DFT results

We ran DFT-PBEsol on YScP (yttrium scandium phosphide) (I4/mmm) and found that its average volume per atom is 20.2 Å³ per atom.
We ran r2SCAN+rVV10 on intermetallic YTiNi4Ga2 (P-6m2) and found that its average volume per atom is 14.4 Å³ per atom.
When BaBi2O4 (barium bismuth oxide) (C2/m) (biaxially strained by +2.4% in the (100) plane) is calculated with HSE06+D3(BJ), the average volume per atom is 18.9 Å³ per atom.
When intermetallic Pd4Au (Immm) (biaxially strained by +0.5% in the (010) plane) is calculated with DFT-r2SCAN, the average volume per atom is 15.5 Å³ per atom.
We ran MACE-MPA-0 (machine-learned potential) on ordered TaAl0.25Ga0.75B (Cm) and found that its average volume per atom is 12.7 Å³ per atom.
We ran DFT-r2SCAN on rhombohedral cesium germanium bromide (R3m) and found that its average volume per atom is 36.4 Å³ per atom.
When ordered In0.125Al0.875As0.625P0.375 (R3m) is calculated with DFT-r2SCAN, the average volume per atom is 22.6 Å³ per atom.
When Ru3Ir2Ag (P3m1) is calculated with MACE-MPA-0 (machine-learned potential), the average volume per atom is 14.6 Å³ per atom.
When Cs2SeI4 (I4/mmm) (biaxially strained by +1.5% in the (001) plane) is calculated with PET-OMAD-S+D3(BJ) (machine-learned potential), the average volume per atom is 45.1 Å³ per atom.
When Ti4ZnAlN2 (P-6m2) is calculated with r2SCAN+D3(BJ)-ATM+SOC, the average volume per atom is 12.9 Å³ per atom.
We ran DFT-r2SCAN on intermetallic VMnAl2 (F-43m) and found that its average volume per atom is 12.7 Å³ per atom.
When NbVC (P4/nmm) is calculated with PET-MAD-S 1.6 (machine-learned potential), the average volume per atom is 12.2 Å³ per atom.